Computed values

| Compound | Space group | Theory | Resistivity times mean free path along worst axis [×10⁻¹⁶ Ω m²] |
|---|---|---|---|
| monoclinic Pd3AuBi | P2_1/m | r²SCAN | 16.8 |
| Ca2AgZn | Amm2 | r²SCAN | 20.0 |
| orthorhombic Ta4W3Al | Pmmm | r²SCAN | 23.4 |
| hexagonal Mg4RhPtIn2 | P-6m2 | r²SCAN | 17.5 |
| monoclinic Pd4Cu3Ag2 | C2/m | r²SCAN | 12.9 |
| trigonal CaAu2Zn2In | P-3m1 | r²SCAN | 17.7 |
| tetragonal Ta2AuZn | P4mm | r²SCAN | 15.0 |
| tetragonal La2MnNi3P4 | P-4m2 | r²SCAN | 46.7 |